{"compound": "InGaZnO4 quenched into the amorphous state at 270 K ps⁻¹", "system": "O atom (bonded to 1 In and 3 Zn; 3.08 Å from the defect) at interstitial H (charge -1; as H on metal; nearest metals Ga at 1.6 Å, Zn at 3.0 Å, In at 3.0 Å, Zn at 3.1 Å and Ga at 3.2 Å)", "method": "LAK on r2SCAN geometries", "remark": "such values missed their lab check; a learned potential made the glass; usually not the lowest form at this charge; includes a lasting rearrangement of the glass", "C_Q (e²qQ/h) of ¹⁷O [MHz]": 1.90}